{"compound": "Mo1 Si4 Ti2 W1", "space_group": "Pmm2", "method": "DFT (PBE)", "cell volume per atom [Å³/atom]": 14.8}